Within revTPSS, tetragonal zircon BiVO4 [I4_1/amd] (+4.5% uniaxial strain along [001]) is found to have an E_strain of 17.16 meV atom⁻¹ and a uniaxial stress (+ tensile, − compressive) of 8.106 GPa. Within DFT (r2SCAN), Ga4Al2P3As3 [P-4m2] (+1.5% uniaxial strain along [100]) is found to have an E_strain of 1.956 meV atom⁻¹ and a uniaxial stress (+ tensile, − compressive) of 1.925 GPa. HfZrSi2O8 [I-4] (+2.4% biaxial strain in the (001) plane) was studied in PET-OMat-S (machine-learned potential), where its E_strain equals 16.36 meV atom⁻¹ and its ⟨σ∥⟩ (tension positive) equals 10.54 GPa. Y2PdAg [P4/mmm] (-2% biaxial strain in the (110) plane) was studied in hybrid DFT (HSE06), where its E_strain equals 8.200 meV atom⁻¹ and its ⟨σ∥⟩ (tension positive) equals -2.775 GPa.